Simulation summary

Within r2SCAN, amorphous Sc0.6Si0.4O1.46N0.16 on GaN (remark: a learned potential made the glass) is found to have a density of the insulating layer of 2.98 g/cc and an optical permittivity of the dielectric of 3.27.
Within r2SCAN+rVV10, a Pnma NiGe(001)/Cmcm HfGe2(010) junction is found to have a work of interfacial separation of 2.67 J/m², a shortest interatomic distance across the interface of 2.42 angstrom and a contact potential difference of 0.618 eV.
Within r2SCAN, Zr3N2 (space group R-3c, no. 167) is found to have an incompressibility of 206 GPa.
Within r2SCAN+rVV10 with HSE06 band edges, R-3m Sb2Te2Se(0001) on top of I4/mmm Tb2O2Te(101) (remark: 4f levels left out) is found to have a valence-band offset (Sb2Te2Se minus Tb2O2Te) of -0.260 eV and a conduction-band offset (Sb2Te2Se minus Tb2O2Te) of -1.82 eV.
a Pnma MoGe2(101)/Fm-3m Cu(100) junction was studied in r2SCAN+rVV10, where its work of interfacial separation equals 3.28 J/m², its shortest interatomic distance across the interface equals 2.32 angstrom and its contact potential difference equals 0.00790 eV.
the ZnTe/Al0.4375Ga0.5625As0.3125Sb0.6875 heterojunction, strained to Hg0.25Mg0.75Se (110) was studied in HSE06 with spin–orbit coupling (remark: this method failed a lab check: barrier for electrons), where its conduction-band offset (Al0.4375Ga0.5625As0.3125Sb0.6875 minus ZnTe) equals -0.447 eV.
I4/mmm OsAl2(101) on top of P63/mmc WSe2(0001) was studied in r2SCAN+rVV10 with HSE06 band edges, where its valence-band offset (OsAl2 minus WSe2) equals 0.855 eV and its conduction-band offset (OsAl2 minus WSe2) equals 0.474 eV.
InOBr/CdPSe3 bilayer was studied in r2SCAN+rVV10 with HSE06 band edges (remark: this method failed a lab check: barrier for holes), where its valence-band offset (CdPSe3 minus InOBr) equals 1.74 eV.
Within r2SCAN+rVV10, P-6m2 WC(10-10) on Fm-3m SrS(100) is found to have a shortest interatomic distance across the interface of 1.84 angstrom and an interfacial dipole of 2.04 eV.
Re on GaSb(001) was studied in r2SCAN with HSE06 band edges (remark: this method failed a lab check: a barrier's change between two contacts on one III–V crystal; this method failed a lab check: a barrier's change between two nitrides or other such compounds on Si or Ge), where its electron injection barrier equals 0.457 eV and its hole injection barrier equals 0.0806 eV.
P-4m2 AlInAs2(100) [zincblende (110)] on Fm-3m PbF2(110) was studied in r2SCAN+rVV10 with HSE06 band edges, where its valence-band offset (AlInAs2 minus PbF2) equals 3.33 eV and its conduction-band offset (AlInAs2 minus PbF2) equals -0.704 eV.
an Im-3m Li(110)/Fd-3m LaNi2(110) junction was studied in r2SCAN+rVV10, where its work of interfacial separation equals 1.57 J/m², its shortest interatomic distance across the interface equals 2.42 angstrom and its contact potential difference equals 0.579 eV.